{"compound": "TaO2(101) [P4_2/mnm] on SnSe(100) [Pnma], coincidence cell 2", "method": "r²SCAN+rVV10", "remark": "this method failed a lab check: work of separation", "interfacial work of separation [J/m2]": 0.575}
{"compound": "CaS(100) [Fm-3m] on InGaP2(001) [P-4m2] [zincblende (100)]", "method": "r²SCAN+rVV10", "interfacial work of separation [J/m2]": 0.805, "smallest cross-interface atomic separation [angstrom]": 2.50, "interface dipole potential [eV]": -1.35}
{"compound": "Fd-3m Mg2GeO4(110) on Fd-3m ZnGa2O4(110)", "method": "r²SCAN+rVV10", "interfacial work of separation [J/m2]": 4.07, "smallest cross-interface atomic separation [angstrom]": 1.77, "interface dipole potential [eV]": -0.420}
{"compound": "TaSi2(10-10) [P6_422] on CaCrO4(100) [I4_1/amd]", "method": "r²SCAN+rVV10", "remark": "this method failed a lab check: work of separation", "interfacial work of separation [J/m2]": 1.80}
{"compound": "PtCoO2(0001) [R-3m] on Nb3Ge(110) [Pm-3n], coincidence cell 2", "method": "r²SCAN+rVV10", "interfacial work of separation [J/m2]": 7.11, "smallest cross-interface atomic separation [angstrom]": 2.53, "contact potential difference Φ(PtCoO2) − Φ(Nb3Ge) [eV]": 1.56}
{"compound": "Xe(100) [Fm-3m] on Ba2ZnAs2(010) [Ibam]", "method": "r²SCAN+rVV10", "interfacial work of separation [J/m2]": 0.159, "smallest cross-interface atomic separation [angstrom]": 3.82, "interface dipole potential [eV]": -0.300}
{"compound": "Ta(110) [Im-3m] on SrTiO3(100) [Pm-3m]", "method": "r²SCAN+rVV10", "remark": "this method failed a lab check: work of separation", "interfacial work of separation [J/m2]": 3.03}
{"compound": "R-3m Bi(01-12) on Fm-3m BaSe(100)", "method": "r²SCAN+rVV10", "remark": "this method failed a lab check: work of separation", "interfacial work of separation [J/m2]": 0.483}
{"compound": "IrO2(100) [P4_2/mnm] on AlSb(110) [F-43m]", "method": "r²SCAN+rVV10", "remark": "this method failed a lab check: work of separation", "interfacial work of separation [J/m2]": 2.70}
{"compound": "TaMoN(001) [P4/nmm] on MgO(100) [Fm-3m]", "method": "r²SCAN+rVV10", "remark": "this method failed a lab check: work of separation", "interfacial work of separation [J/m2]": 2.53}
{"compound": "Al(100) [Fm-3m] on Gd2BiO2(001) [I4/mmm], coincidence cell 4", "method": "r²SCAN+rVV10", "interfacial work of separation [J/m2]": 2.39, "smallest cross-interface atomic separation [angstrom]": 3.36, "contact potential difference Φ(Al) − Φ(Gd2BiO2) [eV]": 0.250}
{"compound": "MoSi2(001) [I4/mmm] on Al4SiC4(10-10) [P6_3mc]", "method": "r²SCAN+rVV10", "remark": "this method failed a lab check: work of separation", "interfacial work of separation [J/m2]": 2.41}
{"compound": "ZnWO4(110) [P2/c] on AgAlTe2(110) [I-42d]", "method": "r²SCAN+rVV10", "interfacial work of separation [J/m2]": 0.592, "smallest cross-interface atomic separation [angstrom]": 1.80, "interface dipole potential [eV]": 0.152}
{"compound": "P4/nmm NdOCl(001) on F-43m CdTe(100)", "method": "r²SCAN+rVV10", "interfacial work of separation [J/m2]": 0.211, "smallest cross-interface atomic separation [angstrom]": 2.93, "interface dipole potential [eV]": -0.243}
{"compound": "P63mc CdS(11-20) on R-3 SbI3(0001)", "method": "r²SCAN+rVV10", "interfacial work of separation [J/m2]": 0.196, "smallest cross-interface atomic separation [angstrom]": 3.53, "interface dipole potential [eV]": 0.165}
{"compound": "Mo(110) [Im-3m] on Hf(0001) [P6_3/mmc]", "method": "r²SCAN+rVV10", "interfacial work of separation [J/m2]": 4.75, "smallest cross-interface atomic separation [angstrom]": 2.61, "contact potential difference Φ(Mo) − Φ(Hf) [eV]": -0.0121}
{"compound": "LaOCl(001) [P4/nmm] on Ga2O3(100) [C2/m]", "method": "r²SCAN+rVV10", "interfacial work of separation [J/m2]": 0.341, "smallest cross-interface atomic separation [angstrom]": 2.71, "interface dipole potential [eV]": -0.383}
{"compound": "P42/nmc ZrO2(001) on R-3 SbI3(10-11), fit 2", "method": "r²SCAN+rVV10", "interfacial work of separation [J/m2]": 0.360, "smallest cross-interface atomic separation [angstrom]": 2.32, "interface dipole potential [eV]": -0.0609}
{"compound": "Fm-3m Ag(110) on C2/c Cu6Sn5(100)", "method": "r²SCAN+rVV10", "interfacial work of separation [J/m2]": 1.89, "smallest cross-interface atomic separation [angstrom]": 2.59, "contact potential difference Φ(Ag) − Φ(Cu6Sn5) [eV]": -0.370}
{"compound": "Fm-3m PbTe(100) on P213 RuSi(100)", "method": "r²SCAN+rVV10", "interfacial work of separation [J/m2]": 1.55, "smallest cross-interface atomic separation [angstrom]": 2.67, "interface dipole potential [eV]": -0.159}
{"compound": "TaN(100) [Fm-3m] on WSi2(001) [I4/mmm]", "method": "r²SCAN+rVV10", "interfacial work of separation [J/m2]": 3.64, "smallest cross-interface atomic separation [angstrom]": 1.79, "contact potential difference Φ(TaN) − Φ(WSi2) [eV]": -1.50}
{"compound": "Li(100) [Im-3m] on Mg3Sb2(10-11) [P-3m1]", "method": "r²SCAN+rVV10", "remark": "this method failed a lab check: work of separation", "interfacial work of separation [J/m2]": 1.04}
{"compound": "Co2MnSi(211) [Fm-3m] on Y2SiO5(11-1) [C2/c]", "method": "r²SCAN+rVV10", "remark": "this method failed a lab check: work of separation", "interfacial work of separation [J/m2]": 1.41}
{"compound": "Fm-3m ZrN(100) on I4/mmm HfH2(112)", "method": "r²SCAN+rVV10", "interfacial work of separation [J/m2]": 2.59, "smallest cross-interface atomic separation [angstrom]": 2.17, "contact potential difference Φ(ZrN) − Φ(HfH2) [eV]": -1.24}